Calculated properties

PBE predicts that YAlO3 (yttrium monoaluminate) (space group R32) has a static dielectric constant κ of 19. Measurements on YAlO3 (Pnma) find a static permittivity of 16 (300 K, at 10 GHz).
PBEsol gives Ca4F6BrCl (space group Pm) a static dielectric constant κ of 7.